Calculated properties

pyrophanite (TiMnO3) [R-3]; DFT-PBEsol (remark: not the ground state); energy of formation: -2.5 eV per atom [experiment: formation enthalpy = -1359 kJ/mol (hexagonal, 298 K)]